First-principles data

| crystal | method | remark | result |
|---|---|---|---|
| a fault with a vector of about [0.44 -0.38 0.5], which began as the Al-rich antiphase boundary on (2 1 0) with displacement vector 1/2[1 -1 1] in CsCl-type RhAl | r2SCAN meta-GGA | not checked against measurements; it slid to another displacement vector as it relaxed | APBE at the chemical potential of elemental Al 0.675 J m-2 |
| fault with a rigid-body translation of about [0.28 -0.32 0.39] originating from a 1/2[1 1̄ 1] antiphase domain boundary on (2 3 1) in CsCl-structure IrAl | RPBE | not checked against measurements; it slid to another displacement vector as it relaxed | interfacial energy of the antiphase boundary 0.762 J m-2 |
| a fault with a vector of about [0 -0.5 0.33], which began as the Mo-rich antiphase boundary on (0 0 1) with displacement vector 1/3[0 0 1] in C11b MoSi2 | DFT (PBEsol) | not checked against measurements; it slid to another displacement vector as it relaxed | APBE at the chemical potential of elemental Si 2.372 J m-2 |